* Al2GaZnIn [I4mm]: r²SCAN bulk resistivity at room temperature 13.4 micro-ohm cm
* LiGaSSe [I212121]: r²SCAN εs 7.7
* Fe3Pt3Sb2As [P-6]: GGA-PBEsol net magnetization 0.89 μB/atom
* TiV4C4 [I4/m]: GFN1-xTB (tight binding) volume per atom 9.6 A^3/atom
* AlGaInAs3 [Cc]: LDA volume per atom 23.9 A^3/atom
* TaHf3C4 [I4/mmm]: GGA-PBEsol bulk resistivity at room temperature 13.9 micro-ohm cm
* CuMgTlS2 [P2/c], pressurized to 1.5 GPa: GGA-PBEsol volume per atom 21.1 A^3/atom
* Ga2RhMg3 [Immm], ε_[100] = +1%, uniaxial: MACE-MPA-0 (machine-learned potential) (remark: doubtful: it relaxed to a cell whose proportions differ from the given one's by over 8%; without LO-TO splitting) highest Γ-point phonon frequency 269 cm^-1
* BiAgBa [P63/mmc]: r²SCAN (remark: without LO-TO splitting) highest Γ-point phonon frequency 121 cm^-1
* GaIn4P5 [R3m]: rVV10 harmonic average of the effective mass of holes over crystal directions 0.108 mₑ
* Mn2BaSb2 [Fmmm]: GGA-PBEsol (remark: doubtful) unit-cell parameter b 6.304 Å
* Bi2AuGa [R3m], pressurized to 3 GPa: HSE theoretical energy gap 0.00 eV